crystal; case; functional; remark; reaction energy per molecule relative to the uncoated surface and gas-phase molecules (negative = favorable) [eV]
bare rutile TiO2(110); ordered monolayer of the carboxylic acid C5H10O2 (R-COOH → RCOO* + H*, R = butyl, H* on a surface anion), 5.23 molecules per nm², 2 per cell; optB88-vdW on rev-vdW-DF2 geometries; "not checked against measurements; sensitive to the slab's thickness; not every molecule is bonded to the surface; protons moved, so the layer isn't quite the equation's product"; -1.83